We ran LAK on ScLiN₂I₂ [P2₁/c] (remark: doubtful: it includes the strain energy of another functional's geometry) and found that its energy of formation is -0.89 eV per atom.
When RuCo₂O₄ [Imma] is calculated with r2SCAN, the energy of formation is -1.17 eV per atom.
We ran SCAN on CuNiRu [I4mm] (remark: doubtful: it includes the strain energy of another functional's geometry) and found that its energy of formation is 0.21 eV per atom.
We ran PBE+D3(BJ) on Ag3CuCl4 [R-3m] (remark: doubtful: it includes the strain energy of another functional's geometry) and found that its energy of formation is -0.41 eV per atom.
When OsMn₂TbSi₄ [Cmcm] is calculated with PBE, the energy of formation is -0.49 eV per atom.
When HgMn₂F₆ [P4₂/mnm] is calculated with PBE+U, the energy of formation is -2.54 eV per atom.
When ordered Mg₀.₂₅Zn₀.₇₅O [Imm2] is calculated with r2SCAN (remark: doubtful: it includes the strain energy of another functional's geometry), the energy of formation is -1.95 eV per atom.
When Pt₃NaB [P6/mmm] is calculated with PBEsol, the energy of formation is -0.40 eV per atom.
When Sn₂Si₃CGe₄ [R3m] is calculated with PBE, the energy of formation is 0.40 eV per atom.
We ran MACE-MPA-0 (machine-learned potential) on Hf₂LaNaSe₆ [Amm2] and found that its energy of formation is -1.31 eV per atom.
When InGa₅As₆ [P3m1] is calculated with rSCAN, the energy of formation is -0.43 eV per atom.
When Ta2NbWO8 [Imm2] is calculated with PBEsol, the energy of formation is -2.46 eV per atom.
When Ga₃CuSm [I-4m2] is calculated with MACE-MPA-0 (machine-learned potential), the energy of formation is -0.50 eV per atom.
When NiIr₂Si₆ [Immm] is calculated with RPBE (remark: doubtful: it includes the strain energy of another functional's geometry), the energy of formation is -0.41 eV per atom.
We ran SCAN on GeSb₂Te₄ [I-4m2] (remark: doubtful: it includes the strain energy of another functional's geometry) and found that its energy of formation is 0.00 eV per atom. When GeSb2Te4 (phase not stated) is measured, the formation enthalpy is -92 kJ/mol, or -0.136 eV/atom.
When CrKAs₂O₇ [C2] is calculated with PBEsol, the energy of formation is -1.53 eV per atom.
When BiFeCaPbO₆ [F-43m] is calculated with vdW-DF-cx (remark: doubtful: it includes the strain energy of another functional's geometry), the energy of formation is -1.63 eV per atom.
We ran PBE on BiGaFe₃Y [P-6m2] (remark: not the ground state; doubtful: it includes the strain energy of another functional's geometry) and found that its energy of formation is 0.00 eV per atom.
When WSr₂O₄ [I4/mmm] is calculated with PBEsol, the energy of formation is -2.57 eV per atom.
We ran LDA on YScN₂ [P4/mmm] and found that its energy of formation is -2.39 eV per atom.
We ran PET-OMat-S+D3(BJ) (machine-learned potential) on ordered SnS₀.₆Se₁.₄ [Cm] and found that its energy of formation is -0.42 eV per atom.
When Ni₂Co₄Fe₃Si₃ [P-3m1] is calculated with MACE-MPA-0 (machine-learned potential), the energy of formation is -0.32 eV per atom.
When ordered Sn₀.₆₂₅Ge₀.₃₇₅O [Cm] is calculated with vdW-DF-cx (remark: doubtful: it includes the strain energy of another functional's geometry), the energy of formation is -1.27 eV per atom.
We ran r2SCAN+rVV10 on PbSnSr₂O₆ [Fm-3m] (remark: doubtful: it includes the strain energy of another functional's geometry) and found that its energy of formation is -2.22 eV per atom.
When Bi₂PbTe₄ [I-4m2] is calculated with PBEsol (remark: doubtful: it includes the strain energy of another functional's geometry), the energy of formation is -0.11 eV per atom. Experimentally, Bi2PbTe4 (R-3m) has a formation enthalpy of -150 kJ/mol.
When Ge₅HfN₈ [Pm] is calculated with PBE, the energy of formation is -0.27 eV per atom.
We ran rSCAN on PbSi3C2Ge2 [P3m1] (remark: doubtful: it includes the strain energy of another functional's geometry) and found that its energy of formation is 0.60 eV per atom.
When BiLiK₂Cl₆ [P4/mmm] is calculated with revPBE (remark: doubtful: it includes the strain energy of another functional's geometry), the energy of formation is -1.46 eV per atom.
We ran PET-MAD-S 1.6 (machine-learned potential) on TaVSi₂ [Pmmm] and found that its energy of formation is -0.21 eV per atom.
We ran PBE on V₄Cu₃CaO₁₂ [Im-3] and found that its energy of formation is -1.96 eV per atom.
When NbZrCaKO₆ [F-43m] is calculated with r2SCAN (remark: doubtful: it includes the strain energy of another functional's geometry), the energy of formation is -3.14 eV per atom.
We ran PBE on MgBaS₂ [R-3m] and found that its energy of formation is -1.61 eV per atom.